Computed values

DFT (r2SCAN) predicts that Sr2Bi2O2Te3 (#12) has a static dielectric constant of 41.8. DFT (r2SCAN) gives Al2WO6 (P-31m) (-3.6% biaxial strain in the (0001) plane) a lowest Γ-point phonon frequency excluding acoustic modes (imaginary reported as negative) of 282.0 cm-1, a relative permittivity εr (electronic contribution, averaged over directions) of 4.821, a direction-averaged n(0) of 2.196 and a refractive index difference ne − no of 0.208. hybrid DFT (HSE06) predicts that stannite CuZn2InS4 has a lowest Γ-point phonon frequency excluding acoustic modes (imaginary reported as negative) of 82.55 cm-1. r2SCAN+SOC predicts that IrCuZnGa (I-4m2) has a mean atomic volume of 13.3 A^3/atom. MACE-MPA-0 (machine-learned potential) gives InGa2BAs4 (Pm) (remark: without LO-TO splitting) a highest Γ-point phonon frequency of 418 cm-1. DFT (PBEsol) gives MgSc2In3 (#10) a mean atomic volume of 21.6 A^3/atom. hybrid DFT (HSE06) predicts that WN (#186) has a density of states N(E) averaged over approximately EF ± 0.4 eV of 0.275 states/eV per atom. r2SCAN+SOC predicts that BaPdInGa (#160) has a density of states N(E) averaged over approximately EF ± 0.2 eV of 0.709 states/eV per atom and a mean magnitude of the group velocity on the Fermi surface of 4.303 10⁵ m/s. hybrid DFT (HSE06) gives HgAsP (R3m) a calculated energy gap of 0.58 eV. r2SCAN+D3(BJ) gives Cr2S3Se (#156) (at 6 GPa) (remark: without LO-TO splitting) a highest Γ-point phonon frequency of 527 cm-1. EV93 gives CsRbH2Se2 (#6) a mh* (harmonic average over directions) of 1.149 m₀. hybrid DFT (HSE06) predicts that hcp Cd (-2.25% uniaxial strain along [11-20]) (remark: doubtful) has a mean magnitude of the group velocity on the Fermi surface of 12.04 10⁵ m/s.